Simulation summary

Zn$_{3}$CoS$_{4}$ (space group P$\bar{4}$3m, No. 215) by r2SCAN+rVV10 -> largest atomic moment 2.35 μB, magnetisation 0.00 T, lead of parallel spins over the best other order -22 meV per magnetic atom
LaLuV2O6 (space group P21) by r2SCAN+U -> largest atomic moment 1.49 μB, magnetisation 0.00 T, lead of parallel spins over the best other order -7 meV per magnetic atom
ZnFeO$_{2}$ (space group P$\bar{4}$m2, No. 115) by r2SCAN+U -> largest atomic moment 3.30 μB, magnetisation 0.00 T, lead of parallel spins over the best other order -96 meV per magnetic atom
VO (space group R$\bar{3}$, No. 148) by DFT-r2SCAN -> largest atomic moment 1.57 μB, magnetisation 0.00 T, lead of parallel spins over the best other order -159 meV per magnetic atom
MgVO$_{2}$ (space group P4/mmm, No. 123) by r2SCAN+U -> largest atomic moment 2.18 μB, magnetisation 0.00 T, lead of parallel spins over the best other order -289 meV per magnetic atom
Fe2F5 (space group P-1) by r2SCAN+U (remark: the magnetic order is undecided) -> largest atomic moment 4.07 μB, magnetisation 0.00 T, lead of parallel spins over the best other order -58 meV per magnetic atom
MnAl$_{3}$Sb$_{3}$Se (space group Pmm2, No. 25) by DFT-HSE06 -> largest atomic moment 4.42 μB, magnetisation 0.00 T, lead of parallel spins over the best other order -17 meV per magnetic atom
CoTi$_{4}$I$_{3}$ (space group Amm2, No. 38) by DFT-r2SCAN (remark: the magnetic order is undecided) -> largest atomic moment 1.63 μB, magnetisation 0.16 T, size of the spin polarisation at Fermi level 57 %, lead of parallel spins over the best other order 0.0 meV per magnetic atom